DFT results

| compound | space group | theory | result |
|---|---|---|---|
| YAg2Al2 | P4/nmm | r²SCAN | average Bader charge of Y 1.71 e; average Bader charge of Ag -1.91 e; average Bader charge of Al 1.05 e |
| La2Pd6Sb3 | P-62m | r²SCAN | average Bader charge of La 1.62 e; average Bader charge of Pd -0.50 e; average Bader charge of Sb -0.08 e |
| BaAu2Al2 | I4/mmm | r²SCAN | average Bader charge of Ba 1.30 e; average Bader charge of Au -1.72 e; average Bader charge of Al 1.07 e |
| RaSi2O2N2 | Pbcn | r²SCAN | average Bader charge of Ra 1.65 e; average Bader charge of Si 3.22 e; average Bader charge of O -1.63 e; average Bader charge of N -2.41 e |